Calculated properties

a Si dangling bond (backed by three C) near the interface of SiO2 on the polar faces of 4H-SiC, 0.8 Å into the 4H-SiC from interface 1, the Si face, (0001), of 4H-SiC against SiO2, total charge 0, reaction: Si• + H2S → Si-SH + H by HSE06 (remark: one path at one site in one model; more than one step, with one saddle converged; not checked against measurements) -> forward barrier 1.67 eV, reverse barrier 0.07 eV